Calculated properties

The initial uptake of RuO4 after the inhibitor trimethoxy(propyl)silane (100 Pa; a full layer wherever it stays) on bare Ru(0001) versus methylated amorphous SiO2 (a model of SiOCH), with 2.8 Si-CH3 and 1.4 OH per nm² (precursor at 10 Pa) was studied in transition-state theory on rev-vdW-DF2//r2SCAN+rVV10 (no better than guessing on published processes) (remark: this method missed its lab check on sticking probabilities; first steps on ideal surfaces, not a film's selectivity; one patch of a glass that a learned potential made; the slab may have a lower form; this approach missed its lab check on selectivity; uptake on Ru(0001) may be too high; uptake on SiOCH may be too low), where its log10 of the uptake rate on Ru(0001) over that on SiOCH (150 °C) equals 13.8, its log10 of the uptake rate on Ru(0001) over that on SiOCH (250 °C) equals 11.9 and its log10 of the uptake rate on Ru(0001) over that on SiOCH (350 °C) equals 10.6.